{"compound": "Cs₃RbHFBr₂", "space_group": "Pm", "method": "r²SCAN", "mean bond length at the Rb site for 6-fold coordination [angstrom]": 3.271, "mean bond length at the Cs site for 6-fold coordination [angstrom]": 3.357}